Simulation summary

Pb4Cd2SeTe5 (P3m1); HSE06; calculated E_gap: 0.51 eV
In3B2AsSb4 (R3m); PET-OMAD-S (machine-learned potential) (remark: doubtful: the cell isn't fully relaxed); formation energy: 0.30 eV/atom
MnGa (P213); AM05; net spin moment: 1.42 μB per atom
Ge3Si (Pmma); LDA (remark: without LO-TO splitting); top zone-centre optical mode: 406 cm⁻¹
YPdGa6 (P4/mmm); PBEsol (remark: without LO-TO splitting); top zone-centre optical mode: 278 cm⁻¹
LaMnAsO6 (P312); PET-OMat-S (machine-learned potential); cell volume per atom: 12.6 A^3/atom
Y2Pt3PdGa2 (P3m1); PBEsol+DMFT; max. long-lived d moment (PM state): 0.013 μ_B; maximum instantaneous local moment of a d shell: 0.734 μ_B; mass enhancement factor: 1.002
NbSb (P213); HSE06; cell volume per atom: 19.7 A^3/atom